First-principles data

According to r2SCAN meta-GGA, tetragonal GaMgCa$_{2}$N (P4/mmm) has a formation energy of -0.64 eV/atom. According to r2SCAN meta-GGA, DyCu2Ge2 (I4/mmm) has a formation energy of -0.56 eV/atom. According to r2SCAN meta-GGA, tetragonal Ga$_{4}$In$_{3}$AuBa$_{2}$ (P$\bar{4}$m2) has a formation energy of -0.50 eV/atom. At the r2SCAN+rVV10 level, Y9C4OI8 (Pmmn) shows a formation energy of -1.43 eV/atom. According to r2SCAN meta-GGA, hexagonal Pd$_{2}$Sr (P6$_{3}$/mmc) has a formation energy of -0.63 eV/atom. According to r2SCAN meta-GGA, Mg3Au2Zn2P4 (P-3m1) has a formation energy of -0.37 eV/atom. At the r2SCAN+rVV10 level, tetragonal Sr$_{8}$As$_{5}$H (I$\bar{4}$) shows a formation energy of -1.26 eV/atom. According to r2SCAN meta-GGA, tetragonal Mn$_{2}$Cr$_{3}$N (P4$_{1}$) has a formation energy of -0.15 eV/atom. According to r2SCAN meta-GGA, tetragonal strontium aluminum tantalate (P4/mmm) has a formation energy of -3.31 eV/atom. At the r2SCAN meta-GGA level, CaAgZn (C2/m) shows a formation energy of -0.30 eV/atom. According to r2SCAN meta-GGA, orthorhombic VUP (Pnma) has a formation energy of -0.86 eV/atom. According to r2SCAN meta-GGA, Hf3MnRu2 (P4/mmm) has a formation energy of -0.57 eV/atom. At the r2SCAN meta-GGA level, CsCl-type RuYb shows a formation energy of -0.04 eV/atom. At the r2SCAN+rVV10 level, stannite SnZnAg$_{2}$Te$_{4}$ shows a formation energy of -0.21 eV/atom. According to r2SCAN meta-GGA, orthorhombic AlCu$_{3}$La$_{4}$ (Pmm2) has a formation energy of -0.18 eV/atom. At the r2SCAN meta-GGA level, TiTaFe4 (P-3m1) shows a formation energy of -0.14 eV/atom. According to r2SCAN meta-GGA, rhombohedral ZnRu$_{2}$La$_{4}$ (R$\bar{3}$m) has a formation energy of -0.27 eV/atom. According to r2SCAN meta-GGA, tetragonal Zn$_{12}$Ag$_{3}$Mn (P4/mmm) has a formation energy of -0.02 eV/atom. At the r2SCAN meta-GGA level, orthorhombic Ga$_{4}$Cu$_{4}$Hf$_{3}$ (Immm) shows a formation energy of -0.41 eV/atom. According to r2SCAN meta-GGA, trigonal Sn$_{2}$Ag$_{2}$HfSc (P3m1) has a formation energy of -0.30 eV/atom. At the r2SCAN meta-GGA level, tetragonal Al$_{4}$V$_{2}$Sc (I4/mmm) shows a formation energy of -0.44 eV/atom. At the r2SCAN meta-GGA level, monoclinic AgIrSr$_{5}$ (C2/c) shows a formation energy of -0.14 eV/atom. At the r2SCAN+rVV10 level, orthorhombic elemental sulfur (C222$_{1}$) shows a formation energy of 0.03 eV/atom. Measurements on S (monoclinic, P21/c) find a formation enthalpy of 0.3 kJ/mol (298 K, calorimetry). According to r2SCAN meta-GGA, hexagonal Al$_{3}$Au$_{2}$PtZr$_{3}$ (P$\bar{6}$2m) has a formation energy of -0.89 eV/atom.